DFT results

r2SCAN gives the neutral point defect Sb_As (site 3 of 3) in Al7As3Sb4 [R3m] (42-atom cell, from the pure elements) a formation energy of 0.6 eV.

PBEsol gives the neutral point defect Va_Mo (next to 8 V) in Mo3V4 [R-3m] (28-atom cell, V-rich) a formation energy of 3.3 eV.